With DFT-HSE06, we obtain for lutetium at the hafnium position in polar orthorhombic hafnium(IV) oxide [Pca21] (charge 0, spin 1/2, about C1 symmetry, nucleus: Hf with 7 O at 2.05 to 2.20 Å, 3.17 Å from the atom with the most spin) (remark: a lower, rearranged state exists; the defect's images may have set the spin's place; the electron may be partly the host's own; the isotropic part lacks core polarization) an isotropic hyperfine coupling constant of ¹⁷⁷Hf of -8.09 MHz and a dipolar ¹⁷⁷Hf hyperfine coupling constant T (A∥ = a_iso + 2T) of -0.26 MHz.